Calculated properties

1. In-Ga-Zn oxide (amorphous, 1:1:2 metal atomic ratio), O atom (neighbours Zn at 1.92 Å (which has 5 O), Zn at 1.98 Å (5 O), Zn at 2.01 Å (4 O), In at 2.19 Å (5 O)), defect-free, quenched sample 3, 1 eV broadening, energy scale calibrated to ZnO's measured peak: r2SCAN with a full core hole (remark: not checked against measurements; a learned potential made the glass) σ_peak (O K-edge absorption, 1st of 4 peaks) 0.87 Mb, O K-edge XAS peak cross-section (peak 2 of 4) 0.87 Mb, σ_abs at the 3rd of 4 O K-edge peaks 0.83 Mb, O K-edge XAS peak cross-section (peak 4 of 4) 0.65 Mb
2. substitutional N on the O site in amorphous In-Zn-O (In:Zn = 1:5), at an O site originally bonded to Zn at 1.93 Å, Zn at 1.99 Å, Zn at 2.04 Å, Zn at 2.07 Å: DD-PBE0 (remark: a learned potential made the glass; not checked against measurements, and a related check on crystals missed; one site in one model) reaction energy for filling the oxygen vacancy with ½N2 (charge state 0 → -1, Fermi level at the CBM, negative if favorable) 0.60 eV, reaction energy for filling the oxygen vacancy with ½N2 (charge state +2 → -1, Fermi level at the CBM, negative if favorable) 0.86 eV
3. CH2CNH_ad → CH2CN_ad + H_ad on δ-Ni2Si (100) (Ni-terminated, axes b < a < c): rev-vdW-DF2 (remark: this method missed its lab check) transition-state energy relative to the adsorbed reactant 1.16 eV, ETS relative to the gas-phase reactant -0.89 eV
4. amorphous Ta2O5 with 4.7 OH per nm², reaction Ru(C6H6)(chd) → Ru(C6H6)* + chd (Ru(C6H6)(chd) = (benzene)(1,3-cyclohexadiene)ruthenium), 1.27 nm² cell: ωB97M-V//r2SCAN+rVV10 (remark: r2SCAN+rVV10 missed its lab check on barriers; a lower path may exist; one patch of a glass that a learned potential made; the saddle may be that of another motion; the slab has a lower form) energy barrier with respect to the adsorbed state 2.45 eV, ΔETS (vs. separated reactants) 1.08 eV
5. trimolybdenum silicide (Mo3Si) (space group Pm-3n), freestanding 0.46 nm thick membrane with (111) surface orientation, made, 7 atomic layers, both faces Si-terminated, 300 K, current along [1-21]: r2SCAN (remark: not checked against measurements) Sharvin conductance per width GSh/W at a Fermi-level offset of -0.2 eV 1.08 G₀/nm, Sharvin conductance per width GSh/W at a Fermi-level offset of -0.1 eV 1.69 G₀/nm, Sharvin conductance per width GSh/W at a Fermi-level offset of +0.1 eV 2.47 G₀/nm, Sharvin conductance per width GSh/W at a Fermi-level offset of +0.2 eV 1.96 G₀/nm
6. reaction Mo(C2H5)Cp2Cl* → MoCp2Cl* + C2H5* on Mo(110): optB88-vdW//rev-vdW-DF2 (remark: the same calculation in rev-vdW-DF2 missed its lab check; a lower path, on which other bonds change too, may exist) transition-state energy relative to the adsorbed reactant 0.82 eV
7. β-Si3N4(0001) with mixed NH2 (6.0 per nm²) and NH (6.0 per nm²) termination, reaction N-H* + AlEt3 → N-AlEt2* + C2H6 (first ligand exchange), 1.50 nm² cell: RPBE//r2SCAN+rVV10 (remark: not checked against measurements) energy of adsorption before reaction, with negative values for bound states -0.24 eV, E_rxn (separated products vs. separated reactants) -0.78 eV, reaction energy at the most stable site found, from separated reactants to separated products -0.61 eV, reaction energy to the adsorbed product state, referenced to the separated reactants, before desorption -0.51 eV, desorption energy of the gaseous product -0.28 eV
8. F⁺ fragment ion production via e⁻ + SbF2Br → SbFBr + F⁺ + 2e⁻ in the gas phase: B2GP-PLYP-D3(BJ)//ωB97X-D3(BJ) (remark: not checked against measurements) thermochemical reaction threshold ΔE(0 K) 22.08 eV